- a-InGaZnO₄ (cooling rate 3 K/ps), O atom (bonded to 2 Ga and 1 Zn at 1.82 to 1.93 Å), quenched sample no. 2, free of defects: r2SCAN with semicore states (remark: such values missed their lab check; a learned potential made the glass) C_Q(¹⁷O) 4.90 MHz